{"formula": "C10H8ClN", "sg": "Pca21", "xc": "r²SCAN+rVV10", "mean atoms-in-molecules (AIM) charge on C [e]": 0.10, "mean atoms-in-molecules (AIM) charge on H [e]": 0.06, "mean atoms-in-molecules (AIM) charge on N [e]": -1.29, "mean atoms-in-molecules (AIM) charge on Cl [e]": -0.24}
{"formula": "Cl2CuF2K2", "sg": "Cmce", "xc": "r²SCAN+U", "K 3p electron count per atom (filled states)": 6.0, "occupied K 3p band center relative to the valence band maximum [eV]": -10.97, "Cu 3d electron count per atom (filled states)": 9.2, "occupied Cu 3d band center relative to the valence band maximum [eV]": -3.04, "Cl 3p electron count per atom (filled states)": 5.7, "occupied Cl 3p band center relative to the valence band maximum [eV]": -1.08}
{"formula": "CuTe2Y3", "sg": "C2/m", "xc": "r²SCAN+rVV10", "unscreened free-carrier plasma energy ħω_p [eV]": 2.31, "minimum principal-axis bare plasma energy ħω_p,min [eV]": 1.79, "lowest plasmon energy [eV]": 14.63, "solar absorptance at zero transmittance [%]": 56, "visible transmittance T_vis at a film thickness of 10 nm [%]": 57, "width of the hyperbolic frequency range [eV]": 0.00}
{"formula": "F5GeSe2", "sg": "C2/m", "xc": "r²SCAN+rVV10", "F 2p electron count per atom (filled states)": 5.6, "F 2p-band center vs. EF (occupied states) [eV]": -4.50}